Simulation summary

At the r2SCAN+D3(BJ) level, a neutral Mg vacancy (VMg) (site 2 of 3) in Mg3S2Se in Cc, monoclinic (72-atom cell) shows a net spin magnetisation per cell of 2 μ_B and a maximum local spin moment of 0.508 μ_B. According to optB86b-vdW, the Ta-Mo-Mn-Ru compound TaMo2MnRu2 in I4/mmm, tetragonal has a density of states within about 0.4 eV of the Fermi energy of 1.091 states/eV per atom. At the DFT-HSE06 level, N substituting for P (next to 4 In) in In7AlP2As6 in Pmm2 (1 in 4) (remark: doubtful: it includes the strain energy of another functional's geometry) shows a substitution energy E_sub of 1.54 eV. According to DFT-HSE06, SrWO4 (strontium tungsten oxide) in C2/c, monoclinic has a computed largest energy gap near the Fermi level of 5.950 eV and a computed E_gap (HOMO-LUMO) of 5.950 eV.